DFT results

crystal, system, functional, remark, isotropic hyperfine parameter a for zirconium-91 [MHz]
baddeleyite (zirconium(IV) oxide), "Ta_Zr–La_Zr complex, charge -1, spin 1/2, about C1 symmetry, nucleus: Zr with 7 O at 2.02 to 2.29 Å, 3.96 Å from the atom with the most spin", r2SCAN on HSE06 geometries, hardly checked against measurements for such a metal; the isotropic part is numerically unsure by about 3 MHz; the isotropic part lacks core polarization; in a test radical the isotropic part was over 25% off the all-electron value, 5.52